First-principles data

NdP5 in P21/m, (0 0 1) facet, 5.2 Å thick film
functional: GGA-PBEsol
remark: doubtful: the result may owe much to the strain of another method's geometry
E_vac − E_F: 4.36 eV

Co3W in I4/mmm, (1 0 0) facet, 8.9 Å thick film
functional: optPBE-vdW
near-Fermi-level density of states (DOS, window half-width ≈ 0.2 eV): 1.235 states/eV per atom
DOS spin polarization near E_F: -18.39 %
maximum spin magnetic moment on a single atom: 1.215 μB

tantalum disulfide in R-3m
functional: mBEEF
near-Fermi-level density of states (DOS, window half-width ≈ 0.4 eV): 0.448 states/eV per atom

As2RhSc6 in P-62m, (10-10) facet, 6.3 Å thick film
functional: HSE
calculated band gap: 0.00 eV

ordered Cd0.5Zn0.5O in I-42d, neutral O self-interstitial (O_i), 32-atom supercell, referenced to the pure elements
functional: r2SCAN+D3(BJ)-ATM
ΔE_f: 1.56 eV

P2RbS7V in C2, neutral P self-interstitial (P_i), supercell of 33 atoms
functional: TM
M_tot per cell: 5 μB
maximum spin magnetic moment on a single atom: 1.752 μB

SrGa2Se2Te2 in Cccm, Cl substituting for Se, 1 in 8
functional: MACE-MPA-0 (machine-learned potential)
energy of substitution: -0.55 eV

AsAuSr in I41md, (1 1 0) facet, 6.2 Å thick film
functional: r²SCAN
surface energy: 0.61 J m-2

Ta3Ge2 in P4/mbm, neutral Ta vacancy (6-fold site), 30-atom cell, Ge-rich
functional: MACE-MPA-0 (machine-learned potential)
ΔE_f: 0.45 eV

OZr2 in P-3m1, (11-20) facet, 8.2 Å thick film
functional: r²SCAN
⟨d_NN⟩: 2.173 Å
separation of the film's two opposite outermost atomic planes: 6.430 Å
minimum distance between any two atoms: 2.119 Å

Al2Ga2Yb in I4/mmm, neutral Al on the Yb site (Al_Yb), 25-atom supercell, referenced to the pure elements
functional: r²SCAN
ΔE_f: 3.33 eV

CoGe2Ti in P4/nmm, (1 0 0) facet, 9.2 Å thick film
functional: r²SCAN
⟨d_NN⟩: 2.446 Å
separation of the film's two opposite outermost atomic planes: 7.870 Å
minimum distance between any two atoms: 2.250 Å

orthorhombic yttrium nickelate perovskite, (0 0 1) facet, 10.3 Å thick film
functional: GGA-PBEsol
E_vac − E_F: 5.29 eV

AuBaNiP in P4/nmm, (1 0 0) facet, 5.8 Å thick film
functional: r²SCAN
surface energy: 0.83 J m-2

As2V3 in P4/m
functional: r²SCAN
remark: doubtful
near-Fermi-level density of states (DOS, window half-width ≈ 0.4 eV): 0.526 states/eV per atom
DOS spin polarization near E_F: 14.28 %
maximum spin magnetic moment on a single atom: 1.929 μB

orthorhombic zinc silicon nitride, Sb-on-Zn substitution (Sb_Zn), 1 in every 8 substituted
functional: PET-OMat-S (machine-learned potential)
energy of substitution: 4.48 eV

PSc3 in Pnma, neutral missing P atom (v_P), supercell of 32 atoms
functional: r²SCAN
avg. 1NN radial relaxation around the defect (+ outward, − inward): -0.007 Å
maximum host-atom displacement Δr_max: 0.115 Å

ClCuSe2 in P21/c, nanosheet, 3-layer-thick film
functional: rVV10
ionisation energy: 5.69 eV

Ga2HfIr4Ti in Cmmm
functional: GGA-PBEsol
near-Fermi-level density of states (DOS, window half-width ≈ 0.4 eV): 0.264 states/eV per atom
isotropic shear modulus μ (Hill approximation): 104.7 GPa
Hill-averaged Young's modulus: 275.0 GPa
frequency of the highest optical mode at Γ in the computed cell: 285.0 cm⁻¹
TiIr2Ga–HfIr2Ga mixing energy (I4/mmm endmembers as reference): 8.882 meV per atom
Poisson's ratio (Voigt–Reuss–Hill average): 0.314

Rh2Ti, (010)-oriented film, about 12 Å thick, with tantalum in place of the outermost titanium
functional: r²SCAN
E_vac − E_F: 4.94 eV

CoSb2Y in P4/nmm
functional: r²SCAN
a-axis length: 4.334 Å
length of lattice vector c: 9.476 Å
calculated density: 7.301 g/cm^3
⟨d_NN⟩: 2.810 Å
minimum distance between any two atoms: 2.530 Å

AgPt in R-3m, (10-11) facet, 4.8 Å thick film
functional: MS-PBEl
remark: doubtful: it includes the strain energy of another functional's geometry
surface energy: 1.39 J m-2

FePd3 in I4/mmm, (1 0 0) facet, 7.7 Å thick film
functional: GGA-PBEsol
near-Fermi-level density of states (DOS, window half-width ≈ 0.2 eV): 0.870 states/eV per atom
DOS spin polarization near E_F: -50.69 %
maximum spin magnetic moment on a single atom: 3.353 μB

CoRhSi2Sr in I-4m2
functional: r²SCAN
formation enthalpy: -0.70 eV/atom

ordered SnS1.5Te0.5 in P1, neutral missing S atom (v_S) (site 2 of 6), 24-atom supercell, referenced to the pure elements
functional: rVV10
ΔE_f: 1.39 eV

F6LiSrZn in P312
functional: HSE
calculated band gap: 0.00 eV

Mg2Cd4Se3Te3 in Cm, neutral Mg vacancy (next to 3 Se and 1 Te), 36-atom cell, from the pure elements
functional: PET-OMAD-S (machine-learned potential)
ΔE_f: 3.65 eV

I6KLaLiNa in R3
functional: MACE-MPA-0 (machine-learned potential)
atomic volume: 42.9 Å^3/atom

Ti4GaC2As in P-6m2, (11-20) surface, 6.2 Å film
functional: HSE
remark: doubtful: it includes the strain energy of another functional's geometry
surface energy: 2.28 J m-2

CaINSr in P-6m2, neutral missing I atom (v_I) (next to 6 Sr), 32-atom supercell, referenced to the pure elements
functional: r²SCAN
ΔE_f: 3.62 eV

C4CuK3N4 in R3c, neutral K self-interstitial (K_i), supercell of 48 atoms
functional: DD-r2SCANH
calculated maximum gap around the Fermi energy: 5.605 eV
calculated occupied-unoccupied gap: 1.563 eV
M_tot per cell: 1 μB
maximum spin magnetic moment on a single atom: 0.060 μB

In5Al3As8 in R3m, S substituting for As (site 3 of 8), 1 in 24
functional: r²SCAN
a-axis length: 4.207 Å
length of lattice vector c: 82.45 Å
mean distance between the dopant and its 4 nearest neighbours: 2.578 Å
change in average atomic volume: 0.198 %